DFT results

With r2SCAN+rVV10, we obtain for Co(EtCp)2 adsorbed on α-cristobalite SiO2(101) with 4.9 single silanols per nm² (coverage 0.61 per nm², intact) a sum of the net atomic Bader charges over the adsorbate of 0.04 e, a change in vacuum level on adsorption of -0.13 eV and a magnitude of the net Hirshfeld spin moment on the adsorbate of 0.99 μ_B.
With rev-vdW-DF2, we obtain for the SiHBr adsorbate on W(110) a Bader net charge Q$_{ads}$ of -0.46 e, a Δφ on adsorption at 1.14 nm² per adsorbate of 0.09 eV and a highest-frequency harmonic mode of the adsorbate of 1596 cm⁻¹.
Calculations on the TiCl$_{4}$ adsorption complex on OH-covered amorphous Al$_{2}$O$_{3}$, with 7.2 OH groups/nm² (undissociated, 0.90 molecules/nm²) with r2SCAN+rVV10 (remark: one small patch, and a learned potential made the glass; the surface is metastable, as it has a lower form) yield a sum of the net atomic Bader charges over the adsorbate of -0.14 e and a change in vacuum level on adsorption of 0.72 eV.
Calculations on CH$_{3}$CHCHN(CH$_{2}$)CH$_{2}$ on the Si-terminated (111) surface of NiSi$_{2}$ with rev-vdW-DF2 yield a Bader net charge Q$_{ads}$ of -1.17 e, a Δφ on adsorption at 1.15 nm² per adsorbate of -0.99 eV and a highest-frequency harmonic mode of the adsorbate of 3032 cm⁻¹.
With r2SCAN+rVV10, we obtain for O2 adsorbed on bare GaN(10-10) (coverage 1.01 per nm², intact) a sum of the net atomic Bader charges over the adsorbate of -0.87 e, a change in vacuum level on adsorption of 0.71 eV and a magnitude of the net Hirshfeld spin moment on the adsorbate of 0.00 μ_B.
Calculations on HfI4 adsorbed on bare NiSi(010), in the setting Pnma, whose b is the shortest axis (coverage 0.89 per nm², intact) with r2SCAN+rVV10 (remark: partly dissociated, with a bond stretched by over 18%; the thin slab distorts; the surface is metastable, as it has a lower form; at best metastable, as a reacted form is lower in r2SCAN+rVV10) yield a sum of the net atomic Bader charges over the adsorbate of 0.02 e and a work function change upon adsorption of -0.02 eV.
Calculations on Ti(CH$_{3}$NCH$_{2}$)(N(CH$_{3}$)$_{2}$)* on Al-terminated Al$_{3}$Ti(110) with rev-vdW-DF2 (remark: the program warned about an electronic state) yield a Bader net charge Q$_{ads}$ of -1.06 e, a Δφ on adsorption at 1.4 nm² per adsorbate of -0.81 eV and a highest-frequency harmonic mode of the adsorbate of 2985 cm⁻¹.
With rev-vdW-DF2, we obtain for C adatom on Rh(111) precovered with 4.0 N atoms per nm² (in-plane cell area 1.01 nm²) (remark: the layer rearranges into a higher form than its reference, and a lower one may exist) a Bader net charge Q$_{ads}$ of -0.37 e, an adsorption-induced work function change of 0.16 eV and a highest-frequency harmonic mode of the adsorbate of 573 cm⁻¹.
With r2SCAN+rVV10, we obtain for CF$_{2}$ on a free-standing graphene monolayer (undissociated, 0.77 molecules/nm²) a sum of the net atomic Bader charges over the adsorbate of -0.03 e and a work function change upon adsorption of 0.06 eV.
Calculations on hexamethyldisiloxane adsorbed on bare Cu(111) (undissociated, 0.67 molecules/nm²) with r2SCAN+rVV10 yield a sum of the net atomic Bader charges over the adsorbate of -0.05 e and a work function change upon adsorption of -0.33 eV.
With r2SCAN+rVV10, we obtain for ZnEt2 adsorbed on fluorinated monoclinic ZrO2(-111), with 18.0 F per nm² (undissociated, 0.75 molecules/nm²) (remark: the surface is metastable, as it has a lower form; a bond of the surface opens) a sum of the net atomic Bader charges over the adsorbate of 0.13 e and a change in vacuum level on adsorption of -0.33 eV.
Calculations on Al(CH3) adsorbed on Al-terminated γ-TiAl(110) with rev-vdW-DF2 yield a Bader net charge Q$_{ads}$ of -0.11 e, a Δφ on adsorption at 1.37 nm² per adsorbate of -0.08 eV and a highest-frequency harmonic mode of the adsorbate of 3016 cm⁻¹.
With r2SCAN+rVV10, we obtain for TaF$_{5}$ on unpassivated, bare Ru(0001) (undissociated, 0.99 molecules/nm²) a sum of the net atomic Bader charges over the adsorbate of -0.51 e and a work function change upon adsorption of 0.69 eV.
Calculations on hexafluoroacetylacetone (enol) adsorbed on Ge(100)-(2×1), with one Cl on each dimer atom (undissociated, 0.78 molecules/nm²) with r2SCAN+rVV10 yield a sum of the net atomic Bader charges over the adsorbate of -0.02 e and a change in vacuum level on adsorption of -0.09 eV.
With r2SCAN+rVV10, we obtain for HNMe2 adsorbed on bare rutile SnO2(110) (coverage 0.78 per nm², intact) a sum of the net atomic Bader charges over the adsorbate of 0.19 e and a change in vacuum level on adsorption of -0.91 eV.
With r2SCAN+rVV10, we obtain for aniline adsorbed on bare Co(0001) (coverage 1.19 per nm², intact) a sum of the net atomic Bader charges over the adsorbate of -0.50 e, a work function change upon adsorption of -1.87 eV and a magnitude of the net Hirshfeld spin moment on the adsorbate of 0.26 μ_B.
Calculations on Mo(C$_{6}$H$_{6}$)(CO)$_{3}$* on O-precovered Mo(110), 11.4 O nm⁻² (in-plane cell area 1.75 nm²) with rev-vdW-DF2 (remark: the layer rearranges into a higher form than its reference, and a lower one may exist; the layer has a lower arrangement that the search missed) yield a Bader net charge Q$_{ads}$ of -1.69 e, an adsorption-induced work function change of -1.28 eV and a highest-frequency harmonic mode of the adsorbate of 3120 cm⁻¹.
Calculations on H adatom on Ir(111) precovered with 7.8 O atoms per nm² (in-plane cell area 1.03 nm²) with rev-vdW-DF2 yield a Bader net charge Q$_{ads}$ of -0.04 e, an adsorption-induced work function change of 0.04 eV and a highest-frequency harmonic mode of the adsorbate of 2118 cm⁻¹.
Calculations on TiBr$_{4}$ on mono-Cl-terminated Si(100)-(2×1), both dimer atoms carrying one Cl each (undissociated, 0.85 molecules/nm²) with r2SCAN+rVV10 yield a sum of the net atomic Bader charges over the adsorbate of 0.01 e and a change in vacuum level on adsorption of 0.05 eV.
Calculations on acetic acid adsorbed on bare MgO(100) (coverage 0.71 per nm², intact) with r2SCAN+rVV10 (remark: at best metastable, as a reacted form is lower in r2SCAN+rVV10) yield a sum of the net atomic Bader charges over the adsorbate of -0.04 e and a change in vacuum level on adsorption of -0.54 eV.
With r2SCAN+rVV10, we obtain for AlCl3 adsorbate on a clean ZrN(100) substrate (adsorbed as the whole molecule, 0.73 per square nanometre) a sum of the net atomic Bader charges over the adsorbate of -0.08 e and a work function change upon adsorption of 0.62 eV.
Calculations on trisilylamine adsorbed on chlorinated monoclinic HfO2(-111), with 2.3 terminal Cl and 6.9 bridging Cl per nm² (undissociated, 0.76 molecules/nm²) with r2SCAN+rVV10 yield a sum of the net atomic Bader charges over the adsorbate of 0.01 e and a change in vacuum level on adsorption of -0.01 eV.
Calculations on HCl adsorbed on bare bixbyite Y2O3(111) (coverage 0.52 per nm², intact) with r2SCAN+rVV10 (remark: at best metastable, as a reacted form is lower in r2SCAN+rVV10) yield a sum of the net atomic Bader charges over the adsorbate of -0.01 e and a change in vacuum level on adsorption of -0.17 eV.
Calculations on ring-closed C(CH$_{2}$CH$_{3}$)(SiH$_{2}$)CHCHCHCH adsorbed on the silicon-terminated (111) face of CoSi$_{2}$ with rev-vdW-DF2 yield a Bader net charge Q$_{ads}$ of -0.39 e, a Δφ on adsorption at 1.12 nm² per adsorbate of -0.84 eV and a highest-frequency harmonic mode of the adsorbate of 3104 cm⁻¹.
With rev-vdW-DF2, we obtain for chain-C6 adsorbed on Si-terminated NbSi2(10-12) (chain-C6: a chain of bare carbon atoms) a Bader net charge Q$_{ads}$ of -5.74 e, a Δφ on adsorption at 1.53 nm² per adsorbate of 0.02 eV and a highest-frequency harmonic mode of the adsorbate of 1234 cm⁻¹.
Calculations on AlEt3 adsorbed on fluorinated wurtzite ZnO(10-10), with 11.9 F per nm² (coverage 0.75 per nm², intact) with r2SCAN+rVV10 (remark: the surface is metastable, as it has a lower form; a bond of the surface opens) yield a sum of the net atomic Bader charges over the adsorbate of 0.42 e and a change in vacuum level on adsorption of -0.98 eV.
Calculations on the SiH$_{2}$I$_{2}$ adsorption complex on OH-covered amorphous InGaZnO$_{4}$, with 6.9 OH groups/nm² (undissociated, 0.86 molecules/nm²) with r2SCAN+rVV10 (remark: one small patch, and a learned potential made the glass; the surface is metastable, as it has a lower form; at best metastable, as a reacted form is lower in r2SCAN+rVV10) yield a sum of the net atomic Bader charges over the adsorbate of 0.08 e and a change in vacuum level on adsorption of 0.41 eV.
With r2SCAN+rVV10, we obtain for TaF$_{5}$ on hydroxylated anatase TiO$_{2}$(001) with 4.7 terminal OH per nm² (undissociated, 0.78 molecules/nm²) (remark: partly dissociated, with a bond stretched by over 18%; the real surface's reconstruction is left out; a bond of the surface opens) a sum of the net atomic Bader charges over the adsorbate of -0.39 e and a change in vacuum level on adsorption of -0.11 eV.
Calculations on Ni(CO)4 adsorbed on Al/Ni-terminated NiAl(110) precovered with 22.4 Ni per nm² (0.94 nm² cell) with rev-vdW-DF2 (remark: the surface itself rearranges; an adsorbed state may be short-lived; it may split as it lands) yield a Bader net charge Q$_{ads}$ of -1.02 e, an adsorption-induced work function change of 0.36 eV and a highest-frequency harmonic mode of the adsorbate of 2071 cm⁻¹.
Calculations on NH$_{2}$/β-Si$_{3}$N$_{4}$(0001) with 6.0 OH and 6.0 NH per nm² (undissociated, 0.67 molecules/nm²) with r2SCAN+rVV10 (remark: the surface is metastable, as it has a lower form) yield a sum of the net atomic Bader charges over the adsorbate of 0.02 e, a change in vacuum level on adsorption of -0.36 eV and a magnitude of the net Hirshfeld spin moment on the adsorbate of 0.93 μ_B.
With rev-vdW-DF2, we obtain for Al(CH$_{3}$O)Cl on the Al-terminated (110) surface of Al$_{3}$Ta a Bader net charge Q$_{ads}$ of -0.40 e, a Δφ on adsorption at 1.4 nm² per adsorbate of -0.06 eV and a highest-frequency harmonic mode of the adsorbate of 3037 cm⁻¹.
Calculations on Ru(EtCp)2 adsorbed on 4H-SiC(0001), with one OH on each top Si atom (undissociated, 1.02 molecules/nm²) with r2SCAN+rVV10 (remark: an idealized termination) yield a sum of the net atomic Bader charges over the adsorbate of 0.02 e and a change in vacuum level on adsorption of -0.14 eV.